Simulation summary

Within LDA, (Sc, F) co-substituted perovskite BaTiO3 (1 Sc on Ti sites and 1 F on O sites per 8 formula units) (lowest arrangement found, stress-free, space group Cm, pseudocubic axes a ≤ b ≤ c, single domain at 0 K and fixed strain) (remark: the same calculation in r2SCAN+rVV10 missed its lab check; the cell is polar, so this may be a frozen ferroelectric's response) is found to have a lowest principal static permittivity of 35.1, a middle principal static permittivity of 81.2 and a highest principal static permittivity of 103. rutile TiO2 with 1 Ti replaced by Nd and 1 interstitial hydrogen in a supercell of 16 formula units (lowest arrangement found, stress-free, space group P1, the ideal rutile cell's axes a ≤ b, single domain at 0 K and fixed strain) was studied in PBEsol (remark: the same calculation in r2SCAN+rVV10 missed its lab check; the rutile cell is partly reconstructed; the rutile cell can't hold a distortion that may lower it; the cell is polar, so this may be a frozen ferroelectric's response; undoped rutile TiO2 comes out much too soft), where its lowest principal static permittivity equals 109, its middle principal static permittivity equals 175 and its highest principal static permittivity equals 269. a coherent, periodic (001) multilayer of perovskite-phase SrTiO3 and SrHfO3 (3 and 1 cation planes in turn, stress-free, space group Pc, pseudocubic axes a ≤ b, single domain at 0 K and fixed strain) was studied in LDA (remark: the same calculation in r2SCAN+rVV10 missed its lab check; functionals disagree on how polar it is; the cell is polar, so this may be a frozen ferroelectric's response; omits the quantum motion that keeps real SrTiO3 non-polar), where its lowest principal static permittivity equals 86.1, its middle principal static permittivity equals 214 and its highest principal static permittivity equals 234. perovskite SrZrO3 with 1 Y and 1 Ta both substituting for Zr per 8 formula units (lowest arrangement found, stress-free, space group P-1, pseudocubic axes a ≤ b ≤ c, single domain at 0 K and fixed strain) was studied in LDA (remark: the same calculation in r2SCAN+rVV10 missed its lab check), where its lowest principal static permittivity equals 30.3, its middle principal static permittivity equals 37.6 and its highest principal static permittivity equals 42.5.